Simulation summary

Within r²SCAN, tetragonal Gd2Pd2Pb (space group No. 127) (remark: doubtful: it includes the strain energy of another functional's geometry) is found to have a formation enthalpy of -0.8 eV per atom.
Within SCAN, tetragonal Cu2ZnZrSe4 (space group No. 121) (remark: doubtful: it includes the strain energy of another functional's geometry) is found to have a formation enthalpy of -0.7 eV per atom.
Within GGA-PBEsol, cubic MoRu2Al (space group No. 225) is found to have a formation enthalpy of -0.3 eV per atom.
trigonal CuCd5O6 (space group No. 157) was studied in GGA-PBEsol, where its formation enthalpy equals -0.9 eV per atom.
trigonal InGaBiCl (space group No. 156) was studied in PET-OMAD-S (machine-learned potential) (remark: doubtful: it includes the strain energy of another functional's geometry), where its formation enthalpy equals -0.2 eV per atom.
Within GGA-PBE, tetragonal Sr2HfSnO6 (space group No. 123) is found to have a formation enthalpy of -2.8 eV per atom.
Y2NiBiO7 (space group Imma) was studied in PBE+U, where its formation enthalpy equals -2.5 eV per atom.
Within rVV10, In3Ga3N4Sb2 (space group P3m1) is found to have a formation enthalpy of -0.1 eV per atom.
Within GGA-PBE, In4Al2N3Sb3 (space group Cm) is found to have a formation enthalpy of 0.0 eV per atom.
Within r²SCAN, hexagonal Sc2Mn2N3Cl3 (space group No. 187) (remark: doubtful: it includes the strain energy of another functional's geometry) is found to have a formation enthalpy of -1.1 eV per atom.
hexagonal TaWCB (space group No. 187) was studied in GGA-PBE, where its formation enthalpy equals -0.1 eV per atom.
Within PET-OMat-S (machine-learned potential), hexagonal ordered Ru2Si0.5Ge0.5 (space group No. 187) is found to have a formation enthalpy of 0.0 eV per atom.